Computed values

When a substitutional molybdenum impurity at the titanium site in rutile titanium dioxide (spin magnetic moments of 0 and 1 μB in charge states +2 and +1, respectively) is calculated with r²SCAN + one-dimensional multiphonon theory with HSE06 coupling (remark: depends on the cell's size; the host also self-traps holes; other routes probably dominate; depends on where the coupling is taken; such values missed their lab check badly, and real capture can be far faster), the direct NMP hole capture cross section, 300 K, charge state +1 is 1.7e-19 cm².

We ran r²SCAN + one-dimensional multiphonon theory with HSE06 coupling on a substitutional nitrogen impurity at the oxygen site neighboring a substitutional nitrogen impurity at the oxygen site in monoclinic hafnia (space group P21/c) (at O sites with 3 Hf neighbors (average 2.08 Å) and 3 Hf neighbors (average 2.08 Å), spin moment 1 μB in the +3 charge state and 2 μB in the +2 charge state, with the +2 charge state in a metastable structure) (remark: it has rearranged away from the named sites; other routes probably dominate; such values missed their lab check badly, and real capture can be far faster) and found that its electron capture cross section by direct multiphonon emission at room temperature for the defect in charge state +3 is 2.6e-21 cm².

When a substitutional boron impurity at the carbon site neighboring a substitutional magnesium impurity at the silicon site in 4H-silicon carbide (space group P63mc) (quasi-cubic (k) C and Si sites, total magnetic moment 0 μ_B for q = -1 and 1 μ_B for q = -2, metastable configuration for q = -1) is calculated with HISS + one-dimensional multiphonon theory with HSE06 coupling (remark: other routes probably dominate; depends on where the coupling is taken; such values missed their lab check badly, and real capture can be far faster), the direct NMP hole capture cross section, 300 K, charge state -2 is 7.3e-24 cm².

We ran r²SCAN + one-dimensional multiphonon theory with HSE06 coupling on a substitutional mercury impurity at the indium site in bixbyite indium(III) oxide (space group Ia-3) (In site in a shell of 6 O, mean radius 2.19 Å, charge states +1 and 0 with net moments of 0 μB and 1 μB respectively) (remark: other routes probably dominate; depends on where the coupling is taken; such values missed their lab check badly, and real capture can be far faster) and found that its electron capture cross section by direct multiphonon emission at room temperature for the defect in charge state +1 is 3.2e-21 cm².

We ran DD-r²SCAN + one-dimensional multiphonon theory with HSE06 coupling on C on O's site next to interstitial H in HfZrO4 (space group Pc) (on the O site with 1 Hf + 2 Zr neighbours at a mean 2.11 Å, net spin 0 μB at charge +3 and 1 μB at charge +2, in a metastable form at charge +2) (remark: it has rearranged away from the named sites; one charge is never the lowest (negative U); the carrier changes its orbital on the way; the host also self-traps holes; depends on where the coupling is taken; such values missed their lab check badly, and real capture can be far faster) and found that its direct NMP hole capture cross section, 300 K, charge state +2 is 6.9e-20 cm².

We ran DD-r²SCAN + one-dimensional multiphonon theory with HSE06 coupling on a substitutional hafnium impurity at the aluminum site neighboring interstitial hydrogen in α-aluminum oxide (spin magnetic moments of 0 and 1 μB in charge states 0 and -1, respectively) (remark: from an extrapolated curve; such values missed their lab check badly, and real capture can be far faster) and found that its electron capture cross section by direct multiphonon emission at room temperature for the defect in charge state 0 is 3.2e-16 cm².

When a substitutional sulfur impurity at the oxygen site neighboring an oxygen-site vacancy in β-gallium(III) oxide (space group C2/m) (at O sites with 3 Ga neighbors (average 1.91 Å) and 3 Ga neighbors (average 1.91 Å), spin moment 1 μB in the +1 charge state and 0 μB in the 0 charge state, with the 0 charge state in a metastable structure) is calculated with DD-r²SCAN + one-dimensional multiphonon theory with HSE06 coupling (remark: one charge is never the lowest (negative U); one vibration describes it poorly; the host also self-traps holes; such values missed their lab check badly, and real capture can be far faster), the direct NMP hole capture cross section, 300 K, charge state 0 is 1.2e-23 cm².

When a substitutional antimony impurity at the indium site in zinc blende indium phosphide (space group F-43m) (spin magnetic moments of 1 and 0 μB in charge states +1 and 0, respectively) is calculated with r²SCAN + one-dimensional multiphonon theory with HSE06 coupling (remark: such values missed their lab check badly, and real capture can be far faster), the electron capture cross section by direct multiphonon emission at room temperature for the defect in charge state +1 is 2.6e-13 cm².

We ran HISS + one-dimensional multiphonon theory with HSE06 coupling on a substitutional technetium impurity at the silicon site in alpha-quartz silica (space group P3221) (overall spin moment 3 μB when the defect charge is -2, 4 μB when it is -3, metastable arrangement when it is -2) (remark: an unsure charge correction; the repulsion is overstated; such values missed their lab check badly, and real capture can be far faster) and found that its electron capture cross section by direct multiphonon emission at room temperature for the defect in charge state -2 is 2.9e-23 cm².

We ran HISS + one-dimensional multiphonon theory with HSE06 coupling on substitutional boron neighboring a native silicon interstitial in diamond cubic silicon (spin magnetic moments of 1 and 0 μB in charge states 0 and -1, respectively) (remark: one charge is never the lowest (negative U); from an extrapolated curve; other routes probably dominate; such values missed their lab check badly, and real capture can be far faster) and found that its direct NMP hole capture cross section, 300 K, charge state -1 is 9.2e-22 cm².

When a substitutional ruthenium impurity at the tin site in rutile tin dioxide (spin magnetic moments of 3 and 2 μB in charge states +1 and 0, respectively) is calculated with HISS + one-dimensional multiphonon theory with HSE06 coupling (remark: other routes probably dominate; depends on where the coupling is taken; such values missed their lab check badly, and real capture can be far faster), the direct NMP hole capture cross section, 300 K, charge state 0 is 3.7e-20 cm².

When a substitutional boron impurity at the gallium site neighboring a substitutional lithium impurity at the gallium site in wurtzite gallium nitride (space group P63mc) (overall spin moment 1 μB when the defect charge is +1, 0 μB when it is 0, metastable arrangement when it is 0) is calculated with DD-r²SCAN + one-dimensional multiphonon theory with HSE06 coupling (remark: the same atoms are lower as another defect; from an extrapolated curve; such values missed their lab check badly, and real capture can be far faster), the direct NMP hole capture cross section, 300 K, charge state 0 is 4.8e-16 cm².

When interstitial hydrogen in c-boron nitride (overall spin moment 1 μB when the defect charge is 0, 0 μB when it is -1, metastable arrangement when it is 0) is calculated with DD-r²SCAN + one-dimensional multiphonon theory with HSE06 coupling (remark: depends on where the coupling is taken; such values missed their lab check badly, and real capture can be far faster), the electron capture cross section by direct multiphonon emission at room temperature for the defect in charge state 0 is 2.9e-17 cm².

When a substitutional silver impurity at the zinc site neighboring an oxygen-site vacancy in wurtzite zinc oxide (space group P63mc) (spin magnetic moments of 1 and 0 μB in charge states 0 and -1, respectively) is calculated with HSE06 + one-dimensional multiphonon theory (remark: one charge is never the lowest (negative U); near or past the s-wave limit, so it only shows fast capture; such values missed their lab check badly, and real capture can be far faster), the electron capture cross section by direct multiphonon emission at room temperature for the defect in charge state 0 is 2e-13 cm², the electron capture cross section by direct multiphonon emission at 150 K for the defect in charge state 0 is 3.1e-13 cm², the electron capture cross section by direct multiphonon emission at 450 K for the defect in charge state 0 is 1.5e-13 cm², the C_n (300 K, direct multiphonon capture, defect charge q = 0 before capture) is 4.7e-06 cm³/s and the apparent activation energy for thermally activated electron capture, from σ_n(T) near 300 K, capture at charge 0 is -0.02 eV.

When a substitutional manganese impurity at the zirconium site in monoclinic zirconium dioxide (space group P21/c) (spin magnetic moments of 3 and 4 μB in charge states 0 and -1, respectively) is calculated with HSE06 + one-dimensional multiphonon theory (remark: the host also self-traps holes; other routes probably dominate; depends on where the coupling is taken; such values missed their lab check badly, and real capture can be far faster), the direct NMP hole capture cross section, 300 K, charge state -1 is 8.3e-16 cm², the direct NMP hole capture cross section, 150 K, charge state -1 is 1e-15 cm², the direct NMP hole capture cross section, 450 K, charge state -1 is 8.9e-16 cm², the nonradiative hole capture coefficient at room temperature, direct multiphonon emission, for a centre initially in charge state -1 is 5.3e-09 cm³/s and the local Arrhenius activation energy of the cross-section for capturing a hole at charge -1, near 300 K is 0.00 eV.

We ran r²SCAN + one-dimensional multiphonon theory with HSE06 coupling on a substitutional titanium impurity at the silicon site neighboring interstitial hydrogen in beta-silicon nitride (overall spin moment 1 μB when the defect charge is 0, 0 μB when it is -1, metastable arrangement when it is 0) (remark: a lower electronic state was found; one vibration describes it poorly; near or past the s-wave limit, so it only shows fast capture; such values missed their lab check badly, and real capture can be far faster) and found that its electron capture cross section by direct multiphonon emission at room temperature for the defect in charge state 0 is 4.4e-14 cm².

When Ru on Cd's site in zinc-blende CdTe (space group F-43m) (net spin 0 μB at charge +2 and 1 μB at charge +1) is calculated with HISS + one-dimensional multiphonon theory with HSE06 coupling (remark: such values missed their lab check badly, and real capture can be far faster), the direct NMP hole capture cross section, 300 K, charge state +1 is 6.1e-17 cm².

When a silicon-site vacancy in zirconium silicate (space group I41/amd) (overall spin moment 0 μB when the defect charge is -2, 1 μB when it is -3, metastable arrangement when it is -2) is calculated with DD-r²SCAN + one-dimensional multiphonon theory with HSE06 coupling (remark: one charge is never the lowest (negative U); a lower electronic state was found; one vibration describes it poorly; near or past the s-wave limit, so it only shows fast capture; such values missed their lab check badly, and real capture can be far faster), the direct NMP hole capture cross section, 300 K, charge state -3 is 2.6e-12 cm².